DFT-r2SCAN gives the aluminum iridium oxide AlIr2O6 (#58) a calculated bandgap energy of 0.00 eV.
r2SCAN+rVV10 gives the sodium palladium hydride Na2PdH2 (#139) a calculated bandgap energy of 0.00 eV.
HSE06+D3 gives the silver magnesium aluminum sulfide AgMg2AlS4 (#31) a calculated bandgap energy of 3.94 eV.
DFT-r2SCAN predicts that La5Ge3N (#193) has a calculated bandgap energy of 0.00 eV.
r2SCAN+rVV10 gives the palladium platinum hydride PdPtH (#187) a calculated bandgap energy of 0.00 eV.
DFT-r2SCAN gives Sc4ZrN5 (I4/m) a calculated bandgap energy of 0.00 eV.
DFT-r2SCAN gives ReSi2 (rhenium disilicide) (#180) (nonmagnetic calculation) a calculated bandgap energy of 0.00 eV. When ReSi2 (phase not stated) is measured, the optical gap is 0.2 eV (298 K, optical reflectivity).
DFT-HSE06 gives VB2AsO8 (P-4) a calculated bandgap energy of 4.71 eV.
DFT-r2SCAN predicts that intermetallic PtAg4 (#87) has a calculated bandgap energy of 0.00 eV.
DFT-HSE06 predicts that the thallium calcium telluride Tl4CaTe3 (#140) has a calculated bandgap energy of 0.50 eV.
DFT-HSE06 gives the thallium indium sulfide TlIn3S3 (#58) a calculated bandgap energy of 1.42 eV.
TASK predicts that the yttrium scandium nitride YSc2N3 (#164) has a calculated bandgap energy of 0.82 eV.
DD-r2SCANH with spin-orbit coupling predicts that BiSbS3 (#12) has a calculated bandgap energy of 1.35 eV.
DFT-HSE06 predicts that Mg2GaSbN4 (I-42m) has a calculated bandgap energy of 2.45 eV.
DFT-HSE06 gives Zn2GeSiN4 (#82) a calculated bandgap energy of 3.98 eV.
DFT-HSE06 predicts that phenacite-type zinc orthogermanate has a calculated bandgap energy of 4.07 eV. As measured, it has a band gap of 4.68 eV.
DFT-HSE06 gives PbSnC4N2H16I4Br2 (P1) a calculated bandgap energy of 2.15 eV.
DD-RSH-CAM gives the beryllium nickel oxide Be2NiO3 (#131) a calculated bandgap energy of 7.31 eV.
DFT-HSE06 gives the barium lanthanum manganese selenide BaLa2MnSe5 (#140) a calculated bandgap energy of 1.71 eV.
DFT-HSE06 predicts that the lithium ruthenium oxide LiRuO3 (#161) has a calculated bandgap energy of 1.50 eV.
DFT-HSE06 predicts that NaOCN (sodium cyanate) (#160) has a calculated bandgap energy of 5.92 eV.
optB86b-vdW gives In2Te3 (indium sesquitelluride) (#164) a calculated bandgap energy of 0.00 eV. As measured, In2Te3 (sphalerite, high-temperature, F-43m) has a band gap of 1.0 eV (298 K, approximate).
DFT-HSE06 predicts that Zn2SiO4 (zinc orthosilicate) (#148) has a calculated bandgap energy of 4.83 eV. In the lab, Zn2SiO4 (R-3) shows a band gap of 5.4 eV (willemite).
DD-RSH-CAM with spin-orbit coupling gives Rb2GeCl6 (#225) a calculated bandgap energy of 5.22 eV.
DFT-r2SCAN predicts that pyrochlore lutetium dititanate has a calculated bandgap energy of 3.07 eV.
HSE06+D3 predicts that CaGa2Te2S2 (#166) has a calculated bandgap energy of 2.18 eV.
r2SCAN+rVV10 gives AgAuSb2Te2 (#9) a calculated bandgap energy of 0.42 eV.
DFT-HSE06 gives the palladium platinum sulfide PdPtS2 (#98) a calculated bandgap energy of 1.27 eV.
DFT-HSE06 gives the indium tantalum nitride InTaN2 (#122) a calculated bandgap energy of 1.53 eV.
DFT-HSE06 predicts that Sr3WO6 (tristrontium tungstate) (#14) has a calculated bandgap energy of 4.55 eV.
r2SCAN+rVV10 predicts that intermetallic Y5Ru2Bi (#140) has a calculated bandgap energy of 0.00 eV.
DFT-HSE06 gives Na2PdC4 (C2/m) a calculated bandgap energy of 2.65 eV.